Simulation summary

| crystal | symmetry | case | theory | mean atomic volume [Å³/atom] |
|---|---|---|---|---|
| Ta₆O | No. 12 | at 5 gigapascals | PBEsol | 15.7 |